Computed values

bare (111) face of Cu, one impact of a neutral 25 eV Ar atom, incident perpendicular to a 0 K slab, targeted 0.1 Å from the middle of the widest opening between the top atoms, undeflected path passing 1.36 Å from one top Cu atom and 1.47 Å from another, depths positive below and negative above the uppermost host atom; r²SCAN molecular dynamics (remark: one trajectory, not a mean); distance of the incident particle from the nearest target atom 36.6 fs into the simulation: 1.70 Å; distance of the incident particle from the nearest target atom 78.4 fs into the simulation: 2.62 Å; distance of the incident particle from the nearest target atom 106.8 fs into the simulation: 2.81 Å; distance of the incident particle from the nearest target atom 129.2 fs into the simulation: 3.19 Å; distance of the incident particle from the nearest target atom 149.5 fs into the simulation: 3.65 Å; distance of the incident particle from the nearest target atom 169.3 fs into the simulation: 4.09 Å
interstitially incorporated Zn in amorphous Si3N4, charge state 0, averaged over cells; r2SCAN meta-GGA (remark: not checked against measurements; a learned potential made the glass; the guest binds to a flaw of the glass in some cells; a lower path may be missing); activation barrier for moving 10 Å from the ground-state site: 3.56 eV
N1 Ta1 (P-6m2), copper-for-nitrogen substitution (CuN); optB86b-vdW on r²SCAN geometries (remark: not checked against measurements; may not be converged with the cell's size); defect formation energy of dissolved Cu, chemical potentials set by bulk Cu and N2: 8.74 eV
clean NiAl(110) surface, reaction H2 → H* + H*, 0.92 nm² supercell, gas pressure 10 Pa; transition-state theory on optB88-vdW//r²SCAN+rVV10 (remark: r2SCAN+rVV10 missed its lab check on barriers); E_a(from adsorbed state, 250 °C) in the Arrhenius rate law: 0.09 eV; log10 of the first-order rate constant for reaction of the adsorbed species, in s⁻¹, at 250 °C: 12.1; log10(k_rev/s⁻¹) at 250 °C: 6.3; log10 of the reaction probability per impingement at T = 250 °C: -4.7
TiB2 (P6/mmm), dissolved Ag, rich limits set by the pure elements or spontaneous vacancies, ignoring other compounds; RPBE on r²SCAN geometries (remark: not checked against measurements; may not be converged with the cell's size; this route is in doubt); activation energy for interstitial diffusion at equilibrium under Ti-rich conditions, referenced to the most stable site: 7.82 eV; activation energy for interstitial diffusion at equilibrium under B-rich conditions, referenced to the most stable site: 10.04 eV
V single atom on defective free-standing 1H-MoS2 monolayer with a seven-atom vacancy (1 Mo + its 6 S neighbours); HSE06+rVV10 on r²SCAN+rVV10 geometries (remark: the same calculation in r2SCAN+rVV10 missed its lab check; the empty opening is metastable; a lower state that displaces an atom of the sheet isn't counted); adsorption energy at the most stable site, relative to the isolated atom (positive = bound): 5.96 eV; energy at the most stable site relative to an adatom on the pristine sheet: -3.95 eV
amorphous In-Ga-Zn oxide (In:Ga:Zn = 1:3:2), Ga atom (bonded to 4 O; 2.39 Å from the defect) at an O vacancy holding two H (charge +2; as one H on metal and a hydroxyl; the missing O was bonded to 2 Ga and 1 Zn; nearest metals Ga at 1.9 Å, Ga at 2.0 Å, Zn at 2.9 Å, Ga at 3.3 Å and Ga at 3.3 Å); LAK on r²SCAN geometries (remark: such values missed their lab check; a learned potential made the glass); ⁷¹Ga QCC (C_Q): 15.1 MHz
clean RuAl(110) surface, surface Ru atom (bonded to H, 6 Al and 4 Ru, and to Si of the adsorbate; 0.1 Å above the adsorbate-free surface's top heavy atom; one of 2 alike) beside reacted SiH4 (split into SiH2 (on Ru) and 2 × H (on Ru)), surface concentration Γ = 1.00 nm⁻²; r²SCAN+rVV10 (remark: other products may be lower); r(Ru-H): 1.77 Å; smallest bond length d(Ru–Al): 2.59 Å; longest Ru–Al bond length: 2.66 Å; shortest Ru-Ru bond distance: 2.94 Å; longest Ru–Ru bond: 3.05 Å; bond length between surface Ru and adsorbate Si: 2.40 Å
alpha-Al2O3 (R-3c), iridium-for-aluminum substitution (IrAl), N↑ − N↓ equivalent to 1 μB at q = +1 and 0 μB at q = 0; HISS (remark: this method missed its lab check); E(+/0) - E_VBM: 2.89 eV; E_CBM - E(+/0): 6.56 eV
SiGe (F-43m) with 6.25% of the Ge atoms replaced by Bi (1.5×10²¹ cm⁻³), chemically ordered alloy, periodic neutral impurities, r2SCAN lattice of the undoped host, spin-orbit coupling neglected; HSE06 on r²SCAN geometries (remark: this method missed its lab check); Drude effective mass of the dopant-free host with as many conduction electrons, modelled with rigid bands: 0.380 m_e; bare plasma frequency ω_p of the pristine host under rigid-band n-type doping to the same carrier density: 2.31 eV
bare Mo(110) slab, reaction SiMe2(nBu)(NMe2) → SiMe2(nBu)* + NMe2* (SiMe2(nBu)(NMe2) = butyl(dimethylamino)dimethylsilane), 1.12 nm² of surface per supercell; optB88-vdW//r²SCAN+rVV10 (remark: not checked against measurements); energy change from isolated reactants to adsorbed products, surface annealed: -2.03 eV
metathesis reaction WBr5 + Si2H6 → WHBr4 + SiH3SiH2Br in the gas phase; transition-state theory with Eckart tunneling on PBE0-D3(BJ)//ωB97X-D3(BJ) (remark: not checked against measurements; strong spin-orbit coupling is left out); log10 k_HPL at 100 °C (k in cm³/molecule/s): -20.6; log10 k_HPL at 200 °C (k in cm³/molecule/s): -19.4; log10 k_HPL at 300 °C (k in cm³/molecule/s): -18.7; log10 k_HPL at 400 °C (k in cm³/molecule/s): -18.1
glassy InGaZnO4, O atom (bonded to 3 In and 1 Zn at 2.06 to 2.24 Å), melt-quench model no. 8, without defects; r2SCAN meta-GGA (remark: such values missed their lab check; a learned potential made the glass; the sign means little, as η is near 1); NQCC C_Q for ¹⁷O: -3.03 MHz; EFG asymmetry parameter η: 0.98
amorphous HfO2 with 6.7 OH per nm², reaction Ta(NMe2)5 → Ta(NMe2)4* + NMe2* (with one of the surface's OH pulled off it and onto the Ta, so that the unit has no bond to the surface; Ta(NMe2)5 = pentakis(dimethylamido)tantalum), 1.19 nm² cell, gas at 10 Pa; transition-state theory on optB88-vdW//r²SCAN+rVV10 (remark: r2SCAN+rVV10 missed its lab check on sticking probabilities; a lower, reacted state exists; one patch of a glass that a learned potential made; with estimated vibrations); log10 of the first-order rate constant for reaction of the adsorbed species, in s⁻¹, at 250 °C: 2.5
H-decorated O vacancy near the interface of amorphous SiO2 on amorphous InGaZnO4, 0.7 Å from interface 2 on the amorphous InGaZnO4 side; TASK (remark: one site in one model; the glass itself may hold the carrier; the passivant doesn't stay bonded at the defect; includes a wider rearrangement of the stack; its depth differs with its charge; the same calculation in HSE06 missed its lab check); thermodynamic transition level ε(+3/+1) relative to the valence band maximum of amorphous InGaZnO4: 1.93 eV
gaseous SiF3(OtBu)⁻, doublet, in loosely held pieces, anion of: (tert-butoxy)trifluorosilane; ωB97X-D3(BJ); zero point energy (ZPE): 3.524 eV
dissociative attachment process e + Al(O)H → O⁻ + AlH in the gas phase; CCSD(T)//ωB97X-D3(BJ) (remark: not checked against measurements); thermochemical reaction threshold ΔE(0 K): 3.82 eV
gas-phase dissociative electron attachment e⁻ + RhMeF2 → RhF2⁻ + CH3; ωB97M-V//ωB97X-D3(BJ) (remark: not checked against measurements); thermochemical reaction threshold ΔE(0 K): -0.78 eV
gas-phase reaction Mo(NtBu)2H(NMe2) → Mo(NtBu)2 + HNMe2; r²SCAN-D4//PBE0-D3(BJ) (remark: not checked against measurements; the saddle lies below the separated products; the products need a change of spin); enthalpy of activation at 298 K (one step): 185.5 kJ/mol
F-terminated α-cristobalite SiO2(101) (4.9 F nm⁻²), etch step (*O)3SiF + HCl(g) → (*O)2SiClF + *OH (HCl breaking the Si-O back bond), simulation box with 1.63 nm² in-plane area; r²SCAN+rVV10; Si-Cl distance at the transition state (a bond that the reaction forms): 2.38 Å; O-H distance at the transition state (a bond that the reaction forms): 1.08 Å; chlorine–hydrogen separation in the transition state for the bond that breaks: 1.72 Å; silicon–oxygen separation in the transition state for the bond that breaks: 1.79 Å
monoclinic ZrO2 (P21/c), vacancy of O next to a vacancy of Zr, charge -1, spin 1/2, on the O site with 3 Zr at a mean 2.09 Å, about C1 symmetry, nucleus: O with 2 Zr at 2.15 to 2.22 Å, with the most spin; r²SCAN on HSE06 geometries (remark: this charge is never the stable one; in a test radical the isotropic part was over 25% off the all-electron value); isotropic hyperfine parameter a for ¹⁷O: -94.1 MHz; b(¹⁷O) in A∥ = a + 2b: -124 MHz
W in place of one Si atom in the top plane of the Si-terminated C49-TiSi2(021) surface, axes a < c < b; rev-vdW-DF2 (remark: this method missed its lab check on pure metals; the real surface would probably be partly covered by its own adatoms; metastable, as the impurity lies lower away from the site); formation energy of substitutional W on the Si site (referenced to the elemental solids): 2.69 eV; segregation energy E_seg with respect to the same type of site at a depth of 5.4 Å (negative if this site is favoured): 0.75 eV
Mn substituting for Co at the coincidence interface of Si-terminated CoSi2(111) with β-Si3N4(0001), substituting on the most open Co site, one solute atom per 0.49 nm², matched at 4:1 surface cells, rotated by 0°, Si3N4 strained by -1.2% and -1.2%; r2SCAN meta-GGA (remark: not checked against measurements; an idealized interface, with no sites tried inside the Si3N4); segregation energy relative to a substitutional site in bulk CoSi2 (negative = favorable segregation): -0.59 eV
hydrolytic B-O cleavage of B(OH)2-OSi(OH)3 (a cluster representing borosilicate glass) by liquid water, 3 additional explicit water molecules, pure water, associative mechanism; DLPNO-CCSD(T)/CBS//B3LYP-D4 plus ωB97M-V/SMD solvation (remark: this method missed its lab check); relative Gibbs energy of the pre-reactive complex (25 °C, separated reactants as zero): 9.2 kJ/mol; first transition-state free energy referenced to the reactants at infinite separation (boron–oxygen bond formation, 25 °C): 44.6 kJ/mol; G_rel of the 1st intermediate (adduct, T = 25 °C, referenced to separated reactants): 37.6 kJ/mol; ΔG(separated reactants → TS2) at 25 °C (H transfer): 55.5 kJ/mol; relative free energy at 25 °C of the adduct formed as the second intermediate, with the sum of the isolated reactants set to zero: 54.1 kJ/mol; Gibbs energy of the third activated complex (breaking of the B-O bond and transfer of H) minus that of the separated reactants at 25 °C: 64.5 kJ/mol